First-principles data

crystal	symmetry	case	theory	result
rhombohedral BiAg6AsO8	R3, rhombohedral	-	r2SCAN	density of states N(E) averaged over approximately EF ± 0.4 eV 0.413 states/eV per atom; Hill-averaged shear modulus GH 8.34 GPa; VRH Young's modulus 24.13 GPa; Poisson's ratio (Voigt–Reuss–Hill average) 0.446; polycrystalline longitudinal elastic wave velocity vl 3.334 km s⁻¹; transverse acoustic velocity vT in polycrystalline form 1.043 km s⁻¹
orthorhombic Co5RuTa2	Cmmm, orthorhombic	Ru-site Ag, substitution level 1/4	AM05	density of states N(E) averaged over approximately EF ± 0.4 eV 1.128 states/eV per atom
trigonal Ag2Ni7	P-31m, trigonal	neutral Ni-on-Ag antisite defect, supercell of 27 atoms	rVV10	density of states N(E) averaged over approximately EF ± 0.4 eV 1.461 states/eV per atom; spin polarization near EF -62.39 %; cell spin magnetic moment 12.52 μ_B; largest atomic spin magnetic moment 0.629 μ_B
monoclinic ordered Hf0.6Ti0.4C	C2/m, monoclinic	Ti-site Ag, substitution level 1/6	r2SCAN	density of states N(E) averaged over approximately EF ± 0.4 eV 0.226 states/eV per atom